According to r2SCAN+D3(BJ), a two-dimensional structure of Pt2SSe3 (Pm) (N = 2 layers) has a calculated direct gap Eg,dir of 1.039 eV.

At the HSE12+SOC level, the Ca2AgN(001) surface (Cmcm) (film thickness 7.3 Å) shows a calculated band-gap energy of 0.00 eV.